Al₄GaNiCoZr in I4mm by r2SCAN → bulk modulus 129 GPa
GeW2O8 in P212121 by HSE06 → net magnetic moment 0.00 μB per atom
LiVO₄H₂ in P2₁ by r2SCAN+D4 → density 2.48 g/cm³, energy above competing phases 47 meV/atom
Ga₅CoO₉ in C2/m by HSE06 → calculated least direct gap 4.17 eV